We ran GGA-PBEsol on a substitutional Au impurity at the Co site (AuCo) (site 1 of 4) in Fe-Co-Ni compound Fe3Co4Ni5 (space group Pmm2) (with 12.5% gold) and found that its density of states within about 0.4 eV of the Fermi level is 0.864 states/eV per atom, its spin polarisation near the Fermi level is -49.33 %, its net spin moment of the cell is 33.52 μB and its largest spin moment on one atom is 2.809 μB. When a neutral As interstitial in SbAs4 (space group C2/m) (30-atom cell) is calculated with GGA-PBE, the density of states within about 0.4 eV of the Fermi level is 0.258 states/eV per atom. We ran LDA on a neutral vacant Mo site (VMo) (site 2 of 2) in delta3-MoN (supercell of 32 atoms) and found that its density of states within about 0.4 eV of the Fermi level is 0.425 states/eV per atom. We ran GGA-PBEsol on hexagonal Pd2Ge (space group P-62m) and found that its density of states within about 0.4 eV of the Fermi level is 0.222 states/eV per atom. When a substitutional P impurity at the C site (PC) (next to 3 Si and 1 Ta) in TaSiC2 (space group P3m1) (with 25% phosphorus) is calculated with SCAN (remark: doubtful: the average over energy may be far from the value at the Fermi level itself, and can even change the other way), the density of states within about 0.4 eV of the Fermi level is 0.283 states/eV per atom. When BiSb3Te6 (space group Cm) is calculated with PBE+D3, the density of states within about 0.4 eV of the Fermi level is 0.182 states/eV per atom. We ran r²SCAN on Sr3ZrTiRuO9 (space group P3m1) and found that its density of states within about 0.4 eV of the Fermi level is 0.165 states/eV per atom, its spin polarisation near the Fermi level is -99.29 %, its shear modulus (Hill average) is 95.41 GPa, its Young's modulus (Hill average) is 243.5 GPa, its highest zone-centre vibration of the computed cell is 840.6 cm⁻¹ and its largest spin moment on one atom is 1.122 μB. We ran GGA-PBE on Pd6GeSi2 (space group P31m) and found that its density of states within about 0.4 eV of the Fermi level is 0.214 states/eV per atom. We ran r²SCAN on a substitutional Ga impurity at the Al site (GaAl) in Rh-Al compound Rh3Al (space group P63/mmc) (substituted fraction x = 1/6) and found that its density of states within about 0.4 eV of the Fermi level is 0.838 states/eV per atom. We ran optB88-vdW on the Hf-Zr-W-Mo compound HfZrWMo3 (space group R3m) and found that its density of states within about 0.4 eV of the Fermi level is 0.565 states/eV per atom. We ran PW91 on a substitutional Nb impurity at the W site (NbW) in WIrO4 (tungsten iridium oxide) (space group P-421m) (with 25% niobium) and found that its density of states within about 0.4 eV of the Fermi level is 0.404 states/eV per atom. When cubic Laves phase NbCr2 is calculated with GGA-PBEsol (remark: doubtful), the density of states within about 0.4 eV of the Fermi level is 1.018 states/eV per atom. When Cr3Si-type Nb3Al is calculated with LDA (remark: doubtful: the average over energy may be far from the value at the Fermi level itself, and can even change the other way), the density of states within about 0.4 eV of the Fermi level is 1.318 states/eV per atom. When a substitutional Ta impurity at the Zr site (TaZr) in ZrOsP (zirconium osmium phosphide) (space group P-62m) (with 16.7% tantalum) is calculated with GGA-PBEsol, the density of states within about 0.4 eV of the Fermi level is 0.434 states/eV per atom. We ran r²SCAN+SOC on a substitutional B impurity at the Al site (BAl) (site 1 of 4) in Ta-Ti-Al compound TaTiAl8 (space group P2/m) (substituted fraction x = 1/32) and found that its density of states within about 0.4 eV of the Fermi level is 0.477 states/eV per atom. When the neutral N interstitial (N(i)) in CoNi3Si8 (cobalt nickel silicide) (space group Cmmm) (supercell of 24 atoms) is calculated with WC, the density of states within about 0.4 eV of the Fermi level is 0.198 states/eV per atom. We ran r²SCAN on NiSi (nickel silicide) (space group Pmmn) and found that its density of states within about 0.4 eV of the Fermi level is 0.254 states/eV per atom. We ran r²SCAN on a neutral Ru vacancy (next to 4 Al, 3 Nb and 1 Ti) in TiNbRu4Al2 (space group R-3m) (32-atom cell) (remark: doubtful) and found that its density of states within about 0.4 eV of the Fermi level is 0.487 states/eV per atom. When orthorhombic Ni2Si is calculated with optB88-vdW, the density of states within about 0.4 eV of the Fermi level is 0.411 states/eV per atom. When R8 Ge is calculated with LDA, the density of states within about 0.4 eV of the Fermi level is 0.175 states/eV per atom. We ran LDA (VWN) on a substitutional Ge impurity at the Sn site (GeSn) in Zr2CSn MAX phase (with 25% germanium) and found that its density of states within about 0.4 eV of the Fermi level is 0.381 states/eV per atom. We ran LDA on a substitutional Cu impurity at the Rh site (CuRh) in MnRhAs (manganese rhodium arsenide) (space group P-62m) (with 16.7% copper) and found that its density of states within about 0.4 eV of the Fermi level is 0.598 states/eV per atom, its spin polarisation near the Fermi level is -44.88 %, its net spin moment of the cell is 17.89 μB and its largest spin moment on one atom is 3.060 μB. We ran LDA on a substitutional Cr impurity at the Re site (CrRe) in Re2B (rhenium boride) (space group I4/mcm) (substituted fraction x = 1/16) and found that its density of states within about 0.4 eV of the Fermi level is 0.484 states/eV per atom. We ran SCAN on NbCrN2 (niobium chromium nitride) (space group P3m1) and found that its density of states within about 0.4 eV of the Fermi level is 0.470 states/eV per atom, its spin polarisation near the Fermi level is 2.01 % and its largest spin moment on one atom is 2.194 μB. When Pb substituting for Sn in A15 V3Sn (space group Pm-3n) (25% Pb) is calculated with PW91 (remark: doubtful), the density of states within about 0.4 eV of the Fermi level is 1.196 states/eV per atom. We ran GGA-PBE on a substitutional O impurity at the N site (ON) (next to 1 Al and 3 Ga) in Ga3AlN3P (space group P3m1) (substituted fraction x = 1/12) and found that its density of states within about 0.4 eV of the Fermi level is 0.092 states/eV per atom. We ran r²SCAN+rVV10 on a substitutional Ru impurity at the Co site (RuCo) in D019 MoCo3 (substituted fraction x = 1/18) and found that its density of states within about 0.4 eV of the Fermi level is 0.691 states/eV per atom, its spin polarisation near the Fermi level is 1.25 %, its net spin moment of the cell is 9.663 μB and its largest spin moment on one atom is 1.000 μB. We ran LDA on MnCoPd3Pt3 (space group P-4m2) and found that its density of states within about 0.4 eV of the Fermi level is 1.222 states/eV per atom, its spin polarisation near the Fermi level is -25.73 % and its largest spin moment on one atom is 3.554 μB. We ran SCAN on a substitutional Ge impurity at the Al site (GeAl) (next to 6 Al and 6 Ta) in Ti3Ta3Al2C4 (titanium tantalum aluminum carbide) (space group P3m1) (substituted fraction x = 1/8) and found that its density of states within about 0.4 eV of the Fermi level is 0.316 states/eV per atom. When TaW3S6Te2 (space group P3m1) is calculated with r²SCAN (remark: doubtful), the density of states within about 0.4 eV of the Fermi level is 0.255 states/eV per atom. When NiAs-type SnCu (space group P63/mmc) is calculated with GGA-PBEsol, the density of states within about 0.4 eV of the Fermi level is 0.314 states/eV per atom. We ran BLYP on Ca substituting for La in LaBC (space group I4mm) (1 in 8) and found that its density of states within about 0.4 eV of the Fermi level is 0.410 states/eV per atom.